formula; symmetry; case; method; remark; result
single Cu atom on freestanding GaS monolayer with one S vacancy in the top S layer; -; -; r²SCAN+rVV10; this method missed its lab check; "binding energy at the most stable site, relative to the free atom (positive = bound) 3.12 eV; E_TS − E_free atom for penetration through the sheet -1.30 eV; ΔE at the most stable site vs. bulk Cu 1.01 eV; energy relative to bulk Cu at the transition state for passing through 2.83 eV; energy of the lowest-energy site referenced to the adatom on the pristine sheet -2.10 eV; relative energy of the pass-through transition state (zero: adatom on pristine sheet) -0.28 eV"
Na (single atom) / free-standing pristine 1L 1H-WSe2; -; -; HSE06+rVV10 on r²SCAN+rVV10 geometries; the same calculation in r2SCAN+rVV10 missed its lab check; "binding energy at the most stable site, relative to the free atom (positive = bound) 0.73 eV; E_TS − E_free atom for penetration through the sheet 5.35 eV"
Ta adatom on a free-standing 1H-WSe2 monolayer with a V_Se2 column vacancy (top and bottom Se of the same column missing); -; -; RPBE on r²SCAN+rVV10 geometries; the same calculation in r2SCAN+rVV10 missed its lab check; "binding energy at the most stable site, relative to the free atom (positive = bound) 5.01 eV; E_TS − E_free atom for penetration through the sheet -2.63 eV; energy of the lowest-energy site referenced to the adatom on the pristine sheet -3.82 eV; relative energy of the pass-through transition state (zero: adatom on pristine sheet) -1.44 eV"
copper; #225; Al_Cu–F_Cu defect pair, 108-site supercell, 2.97 Å apart, on lattice sites 2.53 Å apart, sharing no host neighbours; RPBE on rescaled r²SCAN geometries; the same calculation in r2SCAN missed its lab check on indium's pairs in Cu and Ag; binding energy (positive for attraction) 0.029 eV
single K adatom on free-standing graphene containing a reconstructed V2(555-777) divacancy; -; -; r²SCAN+rVV10; this method missed its lab check; "binding energy at the most stable site, relative to the free atom (positive = bound) 2.66 eV; E_TS − E_free atom for penetration through the sheet 9.32 eV; ΔE at the most stable site vs. bulk K -1.74 eV; energy relative to bulk K at the transition state for passing through 10.25 eV; energy of the lowest-energy site referenced to the adatom on the pristine sheet -1.21 eV; relative energy of the pass-through transition state (zero: adatom on pristine sheet) 10.78 eV"
single Sn adatom on freestanding graphene with a six-atom vacancy where one complete ring is removed; -; -; RPBE on r²SCAN+rVV10 geometries; the same calculation in r2SCAN+rVV10 missed its lab check; "binding energy at the most stable site, relative to the free atom (positive = bound) 5.55 eV; energy of the lowest-energy site referenced to the adatom on the pristine sheet -5.58 eV"
single Mg adatom on free-standing graphene containing a reconstructed V2(555-777) divacancy; -; -; r²SCAN+rVV10; this method missed its lab check; "binding energy at the most stable site, relative to the free atom (positive = bound) 1.09 eV; E_TS − E_free atom for penetration through the sheet 4.62 eV; ΔE at the most stable site vs. bulk Mg 0.72 eV; energy relative to bulk Mg at the transition state for passing through 6.43 eV; energy of the lowest-energy site referenced to the adatom on the pristine sheet -0.95 eV; relative energy of the pass-through transition state (zero: adatom on pristine sheet) 4.76 eV"
iridium; #225; substitutional-interstitial Al-H pair (Al on the Ir site), 108-site supercell, pair separation 3.31 Å, 3 common host neighbors, H coordinated by 6 Ir; PBEsol on rescaled r²SCAN geometries; not checked against measurements; binding energy (positive for attraction) 0.061 eV
single Cu adatom on a free-standing pristine 1T-HfSe2 monolayer; -; -; rev-vdW-DF2 on r²SCAN+rVV10 geometries; the same calculation in r2SCAN+rVV10 missed its lab check; binding energy at the most stable site, relative to the free atom (positive = bound) 2.54 eV
Au adatom on freestanding perfect graphene, biaxially stretched by 6%; -; -; rev-vdW-DF2 on r²SCAN+rVV10 geometries; the same calculation in r2SCAN+rVV10 missed its lab check; "binding energy at the most stable site, relative to the free atom (positive = bound) 0.51 eV; E_TS − E_free atom for penetration through the sheet 7.41 eV"
single Rh atom on free-standing graphene with a six-atom vacancy (one ring removed) whose 6 edge atoms are each terminated by one H; -; -; RPBE on r²SCAN+rVV10 geometries; the same calculation in r2SCAN+rVV10 missed its lab check; "binding energy at the most stable site, relative to the free atom (positive = bound) 1.70 eV; E_TS − E_free atom for penetration through the sheet -0.76 eV; energy of the lowest-energy site referenced to the adatom on the pristine sheet -0.80 eV; relative energy of the pass-through transition state (zero: adatom on pristine sheet) 0.15 eV"
V adatom on free-standing N-doped monovacancy graphene, with the 3 atoms around the C vacancy replaced by N; -; -; rev-vdW-DF2 on r²SCAN+rVV10 geometries; the same calculation in r2SCAN+rVV10 missed its lab check; "binding energy at the most stable site, relative to the free atom (positive = bound) 6.08 eV; E_TS − E_free atom for penetration through the sheet -3.81 eV; energy of the lowest-energy site referenced to the adatom on the pristine sheet -4.82 eV; relative energy of the pass-through transition state (zero: adatom on pristine sheet) -2.54 eV"
one Pd atom on substrate-free monolayer 1H-TaS2 with an isolated O_S point defect in the top S sublayer; -; -; rev-vdW-DF2; the same calculation in r2SCAN+rVV10 missed its lab check; "binding energy at the most stable site, relative to the free atom (positive = bound) 3.12 eV; E_TS − E_free atom for penetration through the sheet -0.33 eV; ΔE at the most stable site vs. bulk Pd 0.90 eV; energy relative to bulk Pd at the transition state for passing through 3.70 eV; energy of the lowest-energy site referenced to the adatom on the pristine sheet 0.01 eV; relative energy of the pass-through transition state (zero: adatom on pristine sheet) 2.81 eV"
lone vanadium atom on a free-standing one-layer 1H-MoS2 membrane with one missing S atom in the top face; -; -; HSE06+rVV10 on r²SCAN+rVV10 geometries; the same calculation in r2SCAN+rVV10 missed its lab check; "binding energy at the most stable site, relative to the free atom (positive = bound) 4.08 eV; E_TS − E_free atom for penetration through the sheet -0.37 eV; energy of the lowest-energy site referenced to the adatom on the pristine sheet -2.07 eV; relative energy of the pass-through transition state (zero: adatom on pristine sheet) 1.64 eV"
Mg single atom on divacancy-defective freestanding h-BN monolayer; -; -; RPBE on r²SCAN+rVV10 geometries; the same calculation in r2SCAN+rVV10 missed its lab check; "binding energy at the most stable site, relative to the free atom (positive = bound) 4.89 eV; E_TS − E_free atom for penetration through the sheet -4.60 eV; energy of the lowest-energy site referenced to the adatom on the pristine sheet -4.94 eV; relative energy of the pass-through transition state (zero: adatom on pristine sheet) -4.65 eV"
Ag adatom on freestanding h-BN monolayer with one missing hexagonal ring (six atoms); -; -; HSE06+rVV10 on r²SCAN+rVV10 geometries; the same calculation in r2SCAN+rVV10 missed its lab check; "binding energy at the most stable site, relative to the free atom (positive = bound) 3.06 eV; energy of the lowest-energy site referenced to the adatom on the pristine sheet -2.88 eV"
lone tantalum atom on a free-standing one-layer 1T-PtS2 membrane with one missing S atom in the top face; -; -; r²SCAN+rVV10; "this method missed its lab check; a lower state that displaces an atom of the sheet isn't counted; a site away from the opening is lower"; "binding energy at the most stable site, relative to the free atom (positive = bound) 8.06 eV; ΔE at the most stable site vs. bulk Ta 0.24 eV"
one Ca atom on free-standing graphene with a divacancy whose 4 rim atoms are replaced by N; -; -; rev-vdW-DF2 on r²SCAN+rVV10 geometries; the same calculation in r2SCAN+rVV10 missed its lab check; "binding energy at the most stable site, relative to the free atom (positive = bound) 6.11 eV; E_TS − E_free atom for penetration through the sheet -4.04 eV; energy of the lowest-energy site referenced to the adatom on the pristine sheet -5.19 eV; relative energy of the pass-through transition state (zero: adatom on pristine sheet) -3.13 eV"
lone zinc atom on a free-standing one-layer 1H-TaS2 membrane with one missing S atom in the top face; -; -; RPBE on rev-vdW-DF2 geometries; the same calculation in r2SCAN+rVV10 missed its lab check; "binding energy at the most stable site, relative to the free atom (positive = bound) 0.60 eV; E_TS − E_free atom for penetration through the sheet 3.10 eV; energy of the lowest-energy site referenced to the adatom on the pristine sheet -0.35 eV; relative energy of the pass-through transition state (zero: adatom on pristine sheet) 3.36 eV"
one Li adatom on free-standing monolayer 1H-MoS2 with two S vacancies, one per face at the closest possible separation, under 2% biaxial tensile strain; -; -; rev-vdW-DF2 on r²SCAN+rVV10 geometries; the same calculation in r2SCAN+rVV10 missed its lab check; "binding energy at the most stable site, relative to the free atom (positive = bound) 2.57 eV; energy of the lowest-energy site referenced to the adatom on the pristine sheet -0.54 eV"
Ca adatom on a free-standing h-BN monolayer with a 21.8° 5-7 grain boundary with N-N bonds; -; -; rev-vdW-DF2 on r²SCAN+rVV10 geometries; the same calculation in r2SCAN+rVV10 missed its lab check; "binding energy at the most stable site, relative to the free atom (positive = bound) 2.07 eV; E_TS − E_free atom for penetration through the sheet 2.00 eV; energy of the lowest-energy site referenced to the adatom on the pristine sheet -1.87 eV; relative energy of the pass-through transition state (zero: adatom on pristine sheet) 2.21 eV"
one Ir atom on free-standing pristine monolayer 1H-WSe2, at 2% biaxial tension; -; -; RPBE on r²SCAN+rVV10 geometries; the same calculation in r2SCAN+rVV10 missed its lab check; binding energy at the most stable site, relative to the free atom (positive = bound) 2.18 eV
Ir adatom on a free-standing h-BN monolayer with a 21.8° 5-7 grain boundary with B-B bonds; -; -; rev-vdW-DF2 on r²SCAN+rVV10 geometries; the same calculation in r2SCAN+rVV10 missed its lab check; "binding energy at the most stable site, relative to the free atom (positive = bound) 3.54 eV; E_TS − E_free atom for penetration through the sheet -0.89 eV; energy of the lowest-energy site referenced to the adatom on the pristine sheet -2.55 eV; relative energy of the pass-through transition state (zero: adatom on pristine sheet) 0.10 eV"
one Pt atom on a suspended graphene membrane with a four-atom pore made by removing one C and the three atoms bonded to it; -; -; HSE06+rVV10 on r²SCAN+rVV10 geometries; the same calculation in r2SCAN+rVV10 missed its lab check; "binding energy at the most stable site, relative to the free atom (positive = bound) 5.34 eV; energy of the lowest-energy site referenced to the adatom on the pristine sheet -3.75 eV"
aluminium; #225; Cu_Al–Ti_Al defect pair, separated by 4.85 Å, their lattice sites by 4.88 Å, 2 host atoms adjacent to both, 108-site supercell; PBEsol on rescaled r²SCAN geometries; "the same calculation in r2SCAN missed its lab check on indium's pairs in Cu and Ag; takes r2SCAN's k-mesh correction, which is too large for this functional; may not be converged with the k-mesh"; binding energy (positive for attraction) 0.068 eV
single Ir adatom on free-standing graphene containing a reconstructed V2(555-777) divacancy; -; -; HSE06+rVV10 on r²SCAN+rVV10 geometries; the same calculation in r2SCAN+rVV10 missed its lab check; "binding energy at the most stable site, relative to the free atom (positive = bound) 3.04 eV; E_TS − E_free atom for penetration through the sheet -0.94 eV; energy of the lowest-energy site referenced to the adatom on the pristine sheet -1.87 eV; relative energy of the pass-through transition state (zero: adatom on pristine sheet) 0.24 eV"
one Cu atom on free-standing monolayer GaSe with one Se vacancy in the upper face; -; -; RPBE on r²SCAN+rVV10 geometries; the same calculation in r2SCAN+rVV10 missed its lab check; "binding energy at the most stable site, relative to the free atom (positive = bound) 2.06 eV; E_TS − E_free atom for penetration through the sheet -0.84 eV; energy of the lowest-energy site referenced to the adatom on the pristine sheet -1.61 eV; relative energy of the pass-through transition state (zero: adatom on pristine sheet) -0.39 eV"
lone molybdenum atom on a free-standing one-layer 1T-ZrS2 membrane with one missing S atom in the top face; -; -; HSE06+rVV10 on r²SCAN+rVV10 geometries; the same calculation in r2SCAN+rVV10 missed its lab check; "binding energy at the most stable site, relative to the free atom (positive = bound) 4.15 eV; energy of the lowest-energy site referenced to the adatom on the pristine sheet -0.64 eV"
one Ir atom on substrate-free monolayer 1H-TaS2 with an isolated O_S point defect in the top S sublayer; -; -; r²SCAN+rVV10 on rev-vdW-DF2 geometries; "this method missed its lab check; noisy, as this method makes the sheet falsely magnetic"; "binding energy at the most stable site, relative to the free atom (positive = bound) 6.71 eV; E_TS − E_free atom for penetration through the sheet -3.26 eV; energy of the lowest-energy site referenced to the adatom on the pristine sheet -1.57 eV; relative energy of the pass-through transition state (zero: adatom on pristine sheet) 1.89 eV"
one aluminum atom on an unsupported 1H-MoSe2 monolayer with two neighbouring columns of selenium removed; -; -; rev-vdW-DF2 on r²SCAN+rVV10 geometries; the same calculation in r2SCAN+rVV10 missed its lab check; "binding energy at the most stable site, relative to the free atom (positive = bound) 3.58 eV; E_TS − E_free atom for penetration through the sheet -3.37 eV; energy of the lowest-energy site referenced to the adatom on the pristine sheet -2.31 eV; relative energy of the pass-through transition state (zero: adatom on pristine sheet) -2.11 eV"
one Mn atom on free-standing monolayer 1T-ZrS2 with two S vacancies, one in each face and as close as they can be; -; -; RPBE on r²SCAN+rVV10 geometries; "the same calculation in r2SCAN+rVV10 missed its lab check; includes a lasting relaxation of the sheet; the empty opening is metastable"; "binding energy at the most stable site, relative to the free atom (positive = bound) 2.45 eV; E_TS − E_free atom for penetration through the sheet -1.15 eV; energy of the lowest-energy site referenced to the adatom on the pristine sheet 0.04 eV; relative energy of the pass-through transition state (zero: adatom on pristine sheet) 1.33 eV"
Pb (single atom) / free-standing pristine 1L 1H-MoS2; -; -; HSE06+rVV10 on r²SCAN+rVV10 geometries; the same calculation in r2SCAN+rVV10 missed its lab check; "binding energy at the most stable site, relative to the free atom (positive = bound) 1.11 eV; E_TS − E_free atom for penetration through the sheet 5.36 eV"